Computed values

ZnInAsTe (space group R3m), at a temperature of 300 K; r²SCAN+rVV10; median free path ℓ of the phonons that carry heat: 200 nm; median heat-carrier speed: 2.0 km/s; median lifetime of heat-carrying phonons: 100 ps
Y2ZnS4 (space group Pnma), at a temperature of 600 K; r2SCAN meta-GGA; median free path ℓ of the phonons that carry heat: 44 nm; median heat-carrier speed: 2.5 km/s; median lifetime of heat-carrying phonons: 13 ps
BaGdCl5 (space group C2/c), at a temperature of 300 K; r²SCAN+rVV10; median free path ℓ of the phonons that carry heat: 5.5 nm; median heat-carrier speed: 1.9 km/s; median lifetime of heat-carrying phonons: 2.8 ps
EuClF (space group P4/nmm), at a temperature of 300 K; r2SCAN meta-GGA; median free path ℓ of the phonons that carry heat: 11 nm; median heat-carrier speed: 2.0 km/s; median lifetime of heat-carrying phonons: 5.8 ps
beta-MoO3 (space group P21/c), at 300 K; r2SCAN meta-GGA; median free path ℓ of the phonons that carry heat: 6.3 nm; median heat-carrier speed: 3.0 km/s; median lifetime of heat-carrying phonons: 2.2 ps
RhPTe (space group P213), at 600 K; r2SCAN meta-GGA; median free path ℓ of the phonons that carry heat: 76 nm; median heat-carrier speed: 3.1 km/s; median lifetime of heat-carrying phonons: 22 ps
paulmooreite (Pb2As2O5), at a temperature of 300 K; r2SCAN meta-GGA; median free path ℓ of the phonons that carry heat: 33 nm; median heat-carrier speed: 1.6 km/s; median lifetime of heat-carrying phonons: 19 ps
Y3Mg2TiS8 (space group R-3m), at a temperature of 600 K; r2SCAN meta-GGA; median free path ℓ of the phonons that carry heat: 52 nm; median heat-carrier speed: 2.8 km/s; median lifetime of heat-carrying phonons: 15 ps
sigma-phase Nb2Al, at a temperature of 600 K; r2SCAN meta-GGA; median free path ℓ of the phonons that carry heat: 48 nm; median heat-carrier speed: 3.4 km/s; median lifetime of heat-carrying phonons: 14 ps
Gd3FeO6 (space group Cmc21), at 300 K; r²SCAN+U; median free path ℓ of the phonons that carry heat: 60 nm; median heat-carrier speed: 2.7 km/s; median lifetime of heat-carrying phonons: 19 ps
Ca2CuZn2P3 (space group P63/mmc), at a temperature of 300 K; r2SCAN meta-GGA; median free path ℓ of the phonons that carry heat: 39 nm; median heat-carrier speed: 3.1 km/s; median lifetime of heat-carrying phonons: 12 ps
FeN (space group F-43m), at a temperature of 600 K; r2SCAN meta-GGA (remark: These force constants put the top of the spectrum at 581 cm⁻¹, where frozen waves give 616, so the fit is doubtful); median free path ℓ of the phonons that carry heat: 150 nm; median heat-carrier speed: 3.6 km/s; median lifetime of heat-carrying phonons: 41 ps